DFT results

| Compound | System | Functional | Shortest bond from adsorbate Cl to surface Mo [Å] |
|---|---|---|---|
| InCl3 adsorbed on bare Mo(110) | coverage 0.89 per nm², reacted: split into In (on Mo) and 3 × Cl (on Mo), 3 In-Cl bonds opened | vdW-DF2 | 2.57 |